First-principles data

At the HSE06 hybrid DFT level, a (101) thin film of Fe8N (about 8 Å thick, with Co for the outermost Fe) shows a density of states within about 0.2 eV of the Fermi level of 0.258 states/eV per atom, a spin polarisation near the Fermi level of -32.07 % and a largest spin moment on one atom of 3.226 μB.
At the r2SCAN meta-GGA level, a W substitutional on Ti (WTi) in Zr5Ti2N7 [R-3m, no. 166] (25% W) shows a lattice constant a of 3.188 Å, a lattice constant c of 54.22 Å, a mean distance from the doped site to its 6 nearest neighbours of 2.189 Å and a change in volume per atom of 0.204 %.
At the r2SCAN meta-GGA level, a neutral Al interstitial in Zr6AlTe2 [P31m] (27-atom cell) shows a density of states within about 0.4 eV of the Fermi level of 0.635 states/eV per atom.
At the r2SCAN meta-GGA level, NbSi2C3 [Cm, no. 8] shows a density of states within about 0.4 eV of the Fermi level of 0.367 states/eV per atom.
At the r2SCAN meta-GGA level, Te substituting for P in Nb4CoP [P4/mcc] (1 in 4) shows a density of states within about 0.4 eV of the Fermi level of 0.780 states/eV per atom.
At the BEEF-vdW level, CoAg2Cu [Cm, no. 8] shows a density of states within about 0.4 eV of the Fermi level of 0.692 states/eV per atom, a spin polarisation near the Fermi level of -60.02 % and a largest spin moment on one atom of 1.760 μB.
According to DFT (PBEsol), the (100) surface plane of SrLaGaO4 [I4mm, no. 107] (5.8 Å film) has an ionization energy of 4.3 eV.
At the r2SCAN meta-GGA level, the (10-10) surface of Ti6In2O [P-3m1] (10.2 Å film) shows a work function of 4.2 eV.
According to DFT (PBEsol), neutral F in an interstitial position (F_{i}) in Al5NAs4 [Cm, no. 8] (30-atom cell, from the pure elements) has a defect formation energy of -3.6 eV.
According to SCAN+rVV10, the (11-20) surface plane of CaRu2O6 [P-31m, no. 162] (5.2 Å film) has an electron affinity of 4.6 eV.
According to r2SCAN meta-GGA, the (11-20) surface plane of AgAlSe2 [R-3m, no. 166] (5.6 Å film) has a mean distance to the nearest neighbour of 2.432 Å, a distance between the film's outermost nuclei of 3.981 Å and a shortest distance between two atoms of 2.395 Å.
At the HISS level, Hf2Te3Se5 [Pm] shows a volume of 27 Å³/atom.
At the vdW-DF2 level, a neutral Nb-on-Ta antisite defect (NbTa) (site 4 of 4) in Ta8Nb5 [P-1, no. 2] (26-atom cell) shows a density of states within about 0.4 eV of the Fermi level of 1.335 states/eV per atom.
At the WC level, the (11-20) surface of ScIn2AlN4 [R3m] (6.3 Å film) (remark: doubtful: it includes the strain energy of another functional's geometry) shows a surface energy of 2.0 J/m2.
At the PBEsol+DMFT level, RbMnO6I [P312, no. 149] shows a largest lasting moment of a d shell in the paramagnet of 2.957 μB and a largest instantaneous moment of a d shell of 3.166 μB.
According to DFT-LDA, the (100) surface of V10Mn [C2/m] (13.7 Å film) (remark: doubtful: it includes the strain energy of another functional's geometry) has a surface energy of 3.1 J/m2.
At the r2SCAN+D3(BJ) level, a Sn substitutional on Al (SnAl) in YAlGeO5 [Pbam, no. 55] (1 in 4) shows a substitution energy of 7.3 eV.
At the HSE06 hybrid DFT level, a neutral Si vacancy (VSi) (site 3 of 5) in Si5C3 [P3m1, no. 156] (32-atom cell) shows a density of states within about 0.4 eV of the Fermi level of 0.086 states/eV per atom.
At the r2SCAN+SOC level, Ta substituting for W (site 1 of 2) in W3O8 [P2/c] (8.33% Ta) (remark: doubtful: the average over energy may be far from the value at the Fermi level itself, and can even change the other way) shows a density of states within about 0.4 eV of the Fermi level of 0.350 states/eV per atom.
According to r2SCAN+D3(BJ), a F substitutional on O (FO) (site 3 of 4) in ordered Mg0.5Zn0.5O [Cmmm, no. 65] (1 in 12) has a substitution energy of 1.5 eV.
At the DFT (PBEsol) level, an As substitutional on N (AsN) (site 6 of 7) in Hf2Ti2Cr3N7 [R3m, no. 160] (4.76% As) (remark: doubtful) shows a lattice constant a of 3.079 Å, a lattice constant c of 51.07 Å, a mean distance from the doped site to its 6 nearest neighbours of 2.519 Å and a change in volume per atom of 4.274 %.
According to r2SCAN meta-GGA, Ba4Sr2AlGaO2 [I4/mmm, no. 139] (remark: doubtful: the cell and its end members may not have kept one structure) has an energy of mixing from Ba2SrAlO and Ba2SrGaO in the P4/mmm structure of 0.344 meV/atom.
According to HSE06 hybrid DFT, the (100) surface plane of Sr5N2S2 [C2/m, no. 12] (11.3 Å film) has a calculated band gap of 1.8 eV.
At the DFT (PBEsol) level, CaPt4Ge2 [P42/mnm, no. 136] shows a bulk modulus of 173 GPa.
According to HSE06 hybrid DFT, a Fe substitutional on Pt (FePt) in a sheet of PtS2 (25% Fe) (remark: doubtful) has a work function of 6.2 eV.
According to r2SCAN meta-GGA, a Sb substitutional on Po (SbPo) in Rb2PoBr6 [Fm-3m, no. 225] (1 in 4) has a net spin moment of the cell of 0.998 μB and a largest spin moment on one atom of 0.179 μB.
According to r2SCAN+rVV10+SOC, the (10-11) surface plane of Pt3Pd2Zn4 [P-3m1, no. 164] (10.1 Å film) has a work function of 4.6 eV.
According to HSE06 hybrid DFT, a neutral B vacancy (VB) in HfRh3B [Pm-3m, no. 221] (35-atom cell) (remark: doubtful: the moment doesn't fit the electron count, so bands are partly filled on this k-mesh) has a calculated gap between filled and empty levels of 0.000 eV, a net spin moment of the cell of 1.75 μB and a largest spin moment on one atom of 0.137 μB.
At the DFT (PBEsol) level, SnS2 [I41/amd] shows a lattice constant a of 7.326 Å and a lattice constant c of 10.35 Å.
At the HSEsol level, the (010) surface plane of BaMg2S3 [Immm, no. 71] (7.7 Å film) shows a calculated smallest direct gap of 2.452 eV.
According to EV93, ScHf5C6 [C2/m, no. 12] has a density of states within about 0.4 eV of the Fermi level of 0.234 states/eV per atom.
According to r2SCAN meta-GGA, a Si substitutional on In (SiIn) in HfFeRhIn [F-43m, no. 216] (1 in 8) has a lattice constant a of 6.284 Å, a mean distance from the doped site to its 8 nearest neighbours of 2.615 Å and a change in volume per atom of -1.571 %.